Calculated properties

According to DFT-LDA, CuSbP2Se6 (monolayer, CuInP2S6-type) (antipolar arrangement with alternate cell rows inverted, constrained to the polar-phase lattice) (remark: not checked against measurements) has an energy relative to the polar form of -105.30 meV per 10-atom cell.
According to DFT (PBEsol), CuGaP2S6 (monolayer, CuInP2S6-type) (antipolar arrangement with alternate cell rows inverted, constrained to the polar-phase lattice) (remark: not checked against measurements) has an energy relative to the polar form of -46.7 meV per 10-atom cell.